Computed values

According to SG4, a (010)-oriented surface of CoPS (P2₁/c) (13.4 Å thick layer) (remark: doubtful: it includes the strain energy of another functional's geometry) has a surface energy σ of 1.68 J/m².
At the PET-MAD-S 1.6 (machine-learned potential) level, a neutral Te vacancy (site 2 of 2) in La8SbP3Te4 (R-3m) (32-atom cell, from the pure elements) shows a defect formation enthalpy ΔH_f of 4.74 eV.
According to HSE06, a (101)-oriented surface of TiNi₄Al₅ (P4/mmm) (11.2 Å thick layer) (remark: doubtful: it includes the strain energy of another functional's geometry) has a surface energy σ of 2.35 J/m².
According to HSE06, Hf substituting for Ta (HfTa) (site 2 of 2) in SrTa₄O₁₁ (P6₃22) (1 out of 8) (remark: doubtful) has a substitution energy E_sub of 1.22 eV.
At the PBEsol level, FePt₄Zn (P4/mmm) shows an average DOS within approximately ±0.2 eV of the Fermi level of 0.580 states/eV per atom, a spin polarization around the Fermi energy of -14.57 %, an arithmetic mean of the Voigt and Reuss shear moduli of 88.58 GPa, a Young's modulus (Voigt–Reuss–Hill average) of 236.6 GPa, a C11 of 429.0 GPa and a C12 of 120.2 GPa.
According to r2SCAN+SOC, Sn substituting for Si (SnSi) in BaAu₃Si (P2₁/m) (1 out of 6) has an average DOS within approximately ±0.4 eV of the Fermi level of 0.356 states/eV per atom.
According to HSE12s, a (101̄0)-oriented surface of MoPd₂Au₂ (P3̄m1) (4.8 Å thick layer) has a calculated band gap of 0.00 eV.
According to PBEsol, Ca substituting for Sr (CaSr) in Sr₂AgAuO₄ (C2/m) (1 out of 6) has a substitution energy E_sub of -0.16 eV.
According to r²SCAN, a neutral Ga-on-Zn antisite in Ca2LaZn2Ga2 (R-3m) (28-atom cell) has a mean radial displacement of the defect's first coordination shell (positive outward) of 0.021 Å and a maximum atomic displacement in the host lattice of 0.050 Å.
According to HSE06, Zr3Pt2Ni (P21/m) has an average DOS within approximately ±0.4 eV of the Fermi level of 0.542 states/eV per atom.
According to LDA, a (112̄0)-oriented surface of BaPdZnAl (R3m) (6.5 Å thick layer) has a calculated band gap of 0.00 eV.
According to HSE06, AgCuHgSnTe₄ (I4̄) has a calculated width of the largest electronic gap close to E_F of 0.245 eV and a calculated HOMO-LUMO gap of 0.245 eV.